HSE06+D3(BJ) predicts that Br substituting for Te in Mo2S3Te (space group P-3m1) (1 in 6) (remark: doubtful: it includes the strain energy of another functional's geometry) has a substitution energy of 0.51 eV. GGA-PBEsol gives an Al_Si center in orthorhombic TaCoSi (space group Pnma, #62) (1 of 8 replaced) a substitution energy of 1.63 eV.